DFT results

HSE06 hybrid DFT predicts that a molybdenum substitutional on magnesium in chalcopyrite MgSiAs<sub>2</sub> (1 of 10 replaced) has a lattice parameter a of 5.862 angstrom, a c of 10.86 angstrom, an average of the 4 shortest interatomic distances from the doping site of 2.473 angstrom and a relative change in mean atomic volume of -0.430 %.
r2SCAN meta-GGA gives intermetallic MgAu<sub>7</sub>Al<sub>2</sub> in No. 139 an average volume per atom of 18.0 Å³ per atom.
HSE06 hybrid DFT gives the neutral vanadium self-interstitial in intermetallic Hf<sub>3</sub>Zr<sub>3</sub>VBi<sub>2</sub> in No. 157 (27 atoms per supercell) (remark: doubtful: the average over energy may be far from the value at the Fermi level itself, and can even change the other way) an average DOS within approximately ±0.4 eV of the Fermi level of 0.568 states/eV per atom.
DFT (PBEsol) gives a molybdenum substitutional on zinc in stannite Cu<sub>2</sub>ZnSiTe<sub>4</sub> (1 of 4 replaced) (remark: doubtful: the moment doesn't fit the electron count, so bands are partly filled on this k-mesh) a total spin magnetic moment of the cell of 1.852 Bohr magnetons and a maximum local spin moment of 1.057 Bohr magnetons.
r2SCAN meta-GGA predicts that RaZnPF in P4/nmm has a formation energy from the elements of -2.02 eV atom⁻¹.
r2SCAN meta-GGA gives the (100) surface of magnesium manganese silicide (MgMnSi) in No. 129 (3.8-Å-thick slab) a total magnetic moment per atom of 1.37 μ_B/atom.
r2SCAN+D3(BJ)-ATM predicts that the (11-20) surface of In<sub>3</sub>GaP<sub>2</sub>Sb<sub>2</sub> in No. 160 (6.5-Å-thick slab) has a specific surface energy of 0.67 J/m^2.
r2SCAN meta-GGA gives intermetallic Nb<sub>2</sub>MnIn in No. 123 an average DOS within approximately ±0.4 eV of the Fermi level of 0.663 states/eV per atom.
HSE12 gives the (010) surface of MnCu2Zn6 in C2/m (5.7 Å film) (remark: not the ground state) an average DOS within approximately ±0.2 eV of the Fermi level of 0.279 states/eV per atom, a spin polarization near E<sub>F</sub> of -11.63 % and a maximum local spin moment of 4.412 Bohr magnetons.
DFT-LDA gives an iron substitutional on titanium in titanium platinum sulfide (TiPtS<sub>4</sub>) in No. 164 (1 of 4 replaced) (remark: doubtful: it includes the strain energy of another functional's geometry) a substitution energy of 3.58 eV.
PBEsol+DMFT predicts that the (100) surface of yttrium cobalt silicide (YCo<sub>2</sub>Si<sub>2</sub>) in No. 139 (3.8-Å-thick slab) has a largest persistent d-electron local moment in the paramagnet of 0.288 Bohr magnetons, a maximum instantaneous local moment of a d shell of 1.402 Bohr magnetons and a quasi-particle mass in units of the bare band mass of 1.360.
DFT (PBEsol) gives the neutral platinum self-interstitial in intermetallic ScPt<sub>2</sub>Sn in No. 194 (32-atom cell, chemical potentials of the pure elements) a defect formation enthalpy ΔH<sub>f</sub> of -0.18 eV.
HSE06 hybrid DFT gives an antimony substitutional on bismuth in intermetallic LiBaBi in No. 194 (1 of 8 replaced) a theoretical widest gap in the density of states around E<sub>F</sub> of 1.145 eV and a theoretical E<sub>gap</sub> (HOMO-LUMO) of 1.145 eV.
r2SCAN+D3(BJ) predicts that tantalum cadmium bromide (Ta<sub>2</sub>CdBr<sub>6</sub>) in No. 12 has an average volume per atom of 25.6 Å³ per atom.
r2SCAN+D4 predicts that the (100) surface of MgCd2SSe2 in Cmc21 (6.3 Å film) (remark: doubtful: it includes the strain energy of another functional's geometry) has a specific surface energy of 0.48 J/m^2.
DFT-LDA predicts that the (001) surface of sodium phosphide (NaP) in No. 19 (15.1-Å-thick slab) (remark: doubtful: it includes the strain energy of another functional's geometry) has a specific surface energy of 0.38 J/m^2.